| compound | space group | case | theory | remark | result | measured |
|---|---|---|---|---|---|---|
| K4Na4SiGe3As8 | C2 | - | PBE0@PBE | doubtful: the k-points may have missed a band edge, or a crossing of bands | calculated bandgap energy 2.07 eV | - |
| Li2MnGe2 | Imma | - | DFT (PBE) | - | volume 16.2 Å3/atom | - |
| 4H-Si | P63/mmc | - | GFN1-xTB (tight binding) | - | Hill shear modulus 45.38 GPa; Young's modulus E in the Hill approximation 115.2 GPa; elastic tensor component C$_{11}$ 150.0 GPa; elastic tensor component C$_{12}$ 56.09 GPa; elastic tensor component C$_{13}$ 43.13 GPa; elastic tensor component C$_{33}$ 166.1 GPa | Si (Fd-3m): shear modulus = 65.97 GPa (298 K); Si (phase not stated): Young's modulus = 164 GPa (polycrystal, indentation modulus, as-grown fluidized-bed granules, nanoindentation) |
| Ga$_2$AgZr$_6$ | P-62m, #189 | on the lattice of Zr6CoGa2 | DFT (PBE) | - | average nearest-neighbor distance ⟨d$_{NN}$⟩ 2.835 Å; average distance from the Ag site to its 6 nearest neighbors 2.758 Å | - |
| Ti$_2$CdMgO$_6$ | R3, #146 | -1.2% uniaxial strain along [1-100] | DFT (PBE) | - | cell length c 14.48 Å; mass density 4.838 g/cm3; average nearest-neighbor distance ⟨d$_{NN}$⟩ 1.937 Å; shortest Cd nearest-neighbour distance 2.217 Å; largest Cd–ligand distance in the first coordination shell 2.447 Å; average Poisson strain 0.394 % | - |
| HgCdTe$_2$ | P3m1, #156 | - | DFT (PBEsol) | - | volume 34.5 Å3/atom | - |
| WSeTe | - | 2D sheet, +4.5% biaxial strain in its plane | DFT (PBEsol) | - | lowest Γ-point phonon frequency excluding acoustic modes (imaginary reported as negative) 133.4 cm⁻¹ | - |
| Nb$_2$CaPbO$_6$ | P4/mmm, #123 | - | DFT (PBEsol) | - | volume 12.9 Å3/atom | - |
| Al$_2$YLaO$_6$ | R32, #155 | -1% biaxial strain in the (0001) plane | MACE-MPA-0 (machine-learned potential) | - | volume 10.7 Å3/atom | - |
| portlandite (CaH$_2$O$_2$) | - | +1.5% biaxial strain in the (0001) plane | PBE+D3(BJ) | - | ε$_s$ 9.6 | - |
| MnCrEu$_2$Sb$_4$ | Imm2, #44 | - | PET-OMat-S (machine-learned potential) | - | lowest Γ-point phonon frequency excluding acoustic modes (imaginary reported as negative) 23.94 cm⁻¹ | - |
| CrLaTeO$_6$ | P-31c, #163 | +2.25% uniaxial strain along [11-20] | DFT (r2SCAN) | - | maximum local spin moment 2.832 Bohr magnetons; strain-induced change in total energy 3.429 meV per atom; σ (uniaxial, tension positive) 3.843 GPa | - |
| NiCoO$_4$ | R-3m, #166 | -3% uniaxial strain along [11-20] | PBE+D3(BJ) | - | net magnetization 0.17 μ_B/atom | - |
| SnBa$_2$ | Pnma, #62 | +1.5% uniaxial strain along [001] | RPBE | - | calculated smallest direct gap 0.294 eV | - |
| TaSi$_2$CGe$_2$ | P3m1, #156 | - | DFT (r2SCAN) | doubtful: it includes the strain energy of another functional's geometry | formation energy 0.34 eV atom⁻¹ | - |
| Ge$_2$SSe | - | 2D sheet, on the lattice of Sn2SSe | hybrid DFT (HSE06) | - | calculated bandgap energy 1.91 eV | - |